First-principles data

Q: What does LDA give for BaTiO3 perovskite, 1 Ba replaced by K and 1 Ti replaced by Ta, 8 formula units (one quasi-random cell, stress-free, space group Cm, pseudocubic axes a ≤ b ≤ c, single domain at 0 K and fixed strain) (remark: the same calculation in r2SCAN+rVV10 missed its lab check; the cell is polar, so this may be a frozen ferroelectric's response)?
A: The lowest principal static dielectric constant is 48.2, the intermediate principal value of the static permittivity tensor is 77.9 and the static dielectric constant εs (largest principal component) is 82.1.

Task: estimate the r²SCAN+rVV10 with PBEsol's Born charges and ε∞ result for SrO in the rock-salt structure with Ba occupying 4 of the 16 Sr sites in the cell (one quasi-random cell, stress-free, space group P1, pseudocubic axes a ≤ b ≤ c, single domain at 0 K and fixed strain) (remark: this method missed its lab check).
Answer: lowest principal static dielectric constant 23.5, intermediate principal value of the static permittivity tensor 24.0 and static dielectric constant εs (largest principal component) 26.2

Q: What does LDA give for rutile TiO2 codoped with 2 Ga_Ti and 1 W_Ti per 16 f.u. (lowest arrangement found, stress-free, space group Fmm2, the ideal rutile cell's axes a ≤ b, single domain at 0 K and fixed strain) (remark: the same calculation in r2SCAN+rVV10 missed its lab check; functionals disagree over twofold along one direction; undoped rutile TiO2 comes out much too soft)?
A: The lowest principal static dielectric constant is 153, the intermediate principal value of the static permittivity tensor is 156 and the static dielectric constant εs (largest principal component) is 207.

Task: estimate the PBEsol result for perovskite-type BaZrO3 co-doped on the Zr sublattice with 1 In and 1 Nb per 8 formula units (lowest arrangement found, stress-free, space group P-1, pseudocubic axes a ≤ b ≤ c, single domain at 0 K and fixed strain) (remark: the same calculation in r2SCAN+rVV10 missed its lab check; its symmetry isn't settled).
Answer: lowest principal static dielectric constant 50.8, intermediate principal value of the static permittivity tensor 77.5 and static dielectric constant εs (largest principal component) 87.3

Task: estimate the LDA result for TiO2 in the rutile structure with Bi on 1 of the Ti sites and F on 1 of the O sites in 16 formula units (lowest arrangement found, stress-free, space group Fmm2, the ideal rutile cell's axes a ≤ b, single domain at 0 K and fixed strain) (remark: the same calculation in r2SCAN+rVV10 missed its lab check; the rutile cell can't hold a distortion that may lower it; a very soft mode makes the permittivity uncertain along one axis; functionals disagree on whether it's polar; the cell is polar, so this may be a frozen ferroelectric's response; undoped rutile TiO2 comes out much too soft).
Answer: lowest principal static dielectric constant 47.9, intermediate principal value of the static permittivity tensor 253 and static dielectric constant εs (largest principal component) 670

Task: estimate the LDA result for a superlattice of alternating (001) layers of perovskite SrTiO3 and SrZrO3 (2 and 2 cation planes in turn, stress-free, space group Pmc21, pseudocubic axes a ≤ b, single domain at 0 K and fixed strain) (remark: the same calculation in r2SCAN+rVV10 missed its lab check; the cell is polar, so this may be a frozen ferroelectric's response; omits the quantum motion that keeps real SrTiO3 non-polar).
Answer: lowest principal static dielectric constant 34.6, intermediate principal value of the static permittivity tensor 42.1 and static dielectric constant εs (largest principal component) 53.6

Task: estimate the r²SCAN+rVV10 with PBEsol's Born charges and ε∞ result for a rocksalt MgO/ZnO (111) superlattice (2 and 2 cation planes in turn, stress-free, space group R-3m, pseudocubic axes a ≤ b ≤ c, single domain at 0 K and fixed strain) (remark: not checked against measurements; r2SCAN+rVV10 misses the rise in permittivity seen in real (Be,Mg)O films).
Answer: lowest principal static dielectric constant 13.4, intermediate principal value of the static permittivity tensor 15.5 and static dielectric constant εs (largest principal component) 15.5

Task: estimate the r²SCAN+rVV10 with PBEsol's Born charges and ε∞ result for Ruddlesden-Popper-type Ba4Ti3O10 (stress-free, space group Fmm2, the ideal Ruddlesden-Popper cell's axes a ≤ b, single domain at 0 K and fixed strain) (remark: this method missed its lab check; functionals disagree over twofold along one direction; the cell is polar, so this may be a frozen ferroelectric's response).
Answer: lowest principal static dielectric constant 37.5, intermediate principal value of the static permittivity tensor 37.9 and static dielectric constant εs (largest principal component) 60.0

Q: What does LDA give for CaTiO3 (perovskite, 8 f.u. cell, 1 Pb in place of Ca) (stress-free, space group Pm, pseudocubic axes a ≤ b ≤ c, single domain at 0 K and fixed strain) (remark: the same calculation in r2SCAN+rVV10 missed its lab check; the perovskite cell's tilts and polarity may come from its cation order; the cell is polar, so this may be a frozen ferroelectric's response; r2SCAN+rVV10 overestimates undoped CaTiO3's permittivity)?
A: The lowest principal static dielectric constant is 159, the intermediate principal value of the static permittivity tensor is 213 and the static dielectric constant εs (largest principal component) is 303.

Task: estimate the r²SCAN+rVV10 with PBEsol's Born charges and ε∞ result for rutile TiO2 codoped with 1 Mg_Ti and 2 Sb_Ti per 16 f.u. (lowest arrangement found, stress-free, space group Cm, the ideal rutile cell's axes a ≤ b, single domain at 0 K and fixed strain) (remark: this method missed its lab check; the rutile cell can't hold a distortion that may lower it; a very soft mode makes the permittivity uncertain along one axis; functionals disagree on whether it's polar; the cell is polar, so this may be a frozen ferroelectric's response; its symmetry isn't settled; undoped rutile TiO2 comes out much too soft).
Answer: lowest principal static dielectric constant 489, intermediate principal value of the static permittivity tensor 700 and lower bound on the highest principal static permittivity 1600

Task: estimate the r²SCAN+rVV10 with PBEsol's Born charges and ε∞ result for Al-doped BaTiO3 perovskite with 1 Al on Ti sites and 1 interstitial hydrogen per 8 f.u. (lowest arrangement found, stress-free, space group P1, pseudocubic axes a ≤ b ≤ c, single domain at 0 K and fixed strain) (remark: this method missed its lab check; the cell is polar, so this may be a frozen ferroelectric's response).
Answer: lowest principal static dielectric constant 31.2, intermediate principal value of the static permittivity tensor 53.9 and static dielectric constant εs (largest principal component) 220

Q: What does PBEsol give for rutile TiO2 with 1 In for Ti and 1 interstitial Li in 16 formula units (lowest arrangement found, stress-free, space group P1, the ideal rutile cell's axes a ≤ b, single domain at 0 K and fixed strain) (remark: the same calculation in r2SCAN+rVV10 missed its lab check; the rutile cell can't hold a distortion that may lower it; undoped rutile TiO2 comes out much too soft)?
A: The lowest principal static dielectric constant is 108, the intermediate principal value of the static permittivity tensor is 190 and the static dielectric constant εs (largest principal component) is 225.

Task: estimate the r²SCAN+rVV10 with PBEsol's Born charges and ε∞ result for rutile-structured TiO2 with 1 indium substituted for titanium and 1 interstitially incorporated hydrogen per 16 formula units (lowest arrangement found, stress-free, space group P1, the ideal rutile cell's axes a ≤ b, single domain at 0 K and fixed strain) (remark: this method missed its lab check; the rutile cell can't hold a distortion that may lower it; the cell is polar, so this may be a frozen ferroelectric's response; undoped rutile TiO2 comes out much too soft).
Answer: lowest principal static dielectric constant 140, intermediate principal value of the static permittivity tensor 164 and static dielectric constant εs (largest principal component) 321

Task: estimate the LDA result for perovskite-type BaTiO3 in which indium replaces 1 of the titanium atoms and fluorine replaces 1 of the oxygen atoms in 8 formula units (lowest arrangement found, stress-free, space group P1, pseudocubic axes a ≤ b ≤ c, single domain at 0 K and fixed strain) (remark: the same calculation in r2SCAN+rVV10 missed its lab check; the cell is polar, so this may be a frozen ferroelectric's response).
Answer: lowest principal static dielectric constant 34.9, intermediate principal value of the static permittivity tensor 46.1 and static dielectric constant εs (largest principal component) 77.9

Q: What does PBEsol give for SrTiO3 (perovskite, 8 f.u. cell, 2 Pb in place of Sr) (one quasi-random cell, stress-free, space group Pm, pseudocubic axes a ≤ b ≤ c, single domain at 0 K and fixed strain) (remark: the same calculation in r2SCAN+rVV10 missed its lab check; a very soft mode makes the permittivity uncertain along one axis; the cell is polar, so this may be a frozen ferroelectric's response; its symmetry isn't settled; omits the quantum motion that keeps real SrTiO3 non-polar)?
A: The lowest principal static dielectric constant is 74.9, the intermediate principal value of the static permittivity tensor is 162 and the static dielectric constant εs (largest principal component) is 1580.

Task: estimate the r²SCAN+rVV10 with PBEsol's Born charges and ε∞ result for perovskite SrZrO3 with 1 Bi for Sr and 1 K for Sr in 8 formula units (lowest arrangement found, stress-free, space group P1, pseudocubic axes a ≤ b ≤ c, single domain at 0 K and fixed strain) (remark: this method missed its lab check; functionals give different space groups; the cell is polar, so this may be a frozen ferroelectric's response).
Answer: lowest principal static dielectric constant 39.1, intermediate principal value of the static permittivity tensor 40.3 and static dielectric constant εs (largest principal component) 42.1

Q: What does PBEsol give for GdScO3 with the perovskite structure ((111) film at -2% biaxial strain, space group P21/c, pseudocubic axes a ≤ b ≤ c, single domain at 0 K and fixed strain) (remark: not checked against measurements)?
A: The lowest principal static dielectric constant is 21.7, the intermediate principal value of the static permittivity tensor is 26.6 and the static dielectric constant εs (largest principal component) is 28.1.

Q: What does r²SCAN+rVV10 with PBEsol's Born charges and ε∞ give for Ruddlesden-Popper Sr5Ti4O13 with 2 Sr replaced by Pb per 2 formula units (lowest arrangement found, stress-free, space group P-1, the ideal Ruddlesden-Popper cell's axes a ≤ b, single domain at 0 K and fixed strain) (remark: this method missed its lab check; functionals disagree over twofold along one direction)?
A: The lowest principal static dielectric constant is 106, the intermediate principal value of the static permittivity tensor is 153 and the static dielectric constant εs (largest principal component) is 377.

Q: What does r²SCAN+rVV10 with PBEsol's Born charges and ε∞ give for perovskite BaTiO3 with 1 Pb for Ba in 8 formula units (stress-free, space group R3m, pseudocubic axes a ≤ b ≤ c, single domain at 0 K and fixed strain) (remark: this method missed its lab check; the cell is polar, so this may be a frozen ferroelectric's response)?
A: The lowest principal static dielectric constant is 32.4, the intermediate principal value of the static permittivity tensor is 80.6 and the static dielectric constant εs (largest principal component) is 80.6.